Calculated properties

HSE06 hybrid DFT predicts that NaSbN2 [No. 122] has a calculated lowest direct bandgap of 2.53 eV.
HSE06 hybrid DFT predicts that Al3Mg3N5 [No. 10] has a calculated lowest direct bandgap of 3.38 eV, a mass density of 3.04 g/cc and an E_compound − E_competing phases of 32 meV/atom. As measured, Al3Mg3N5 (hexagonal) has a density of 3.05 g/cm³.
HSE06 hybrid DFT predicts that MoMn3N4 [No. 31] has a calculated lowest direct bandgap of 2.30 eV.
HSE06 hybrid DFT predicts that Tm4Se3S3 [I213] (remark: 4f levels left out) has a calculated lowest direct bandgap of 2.87 eV.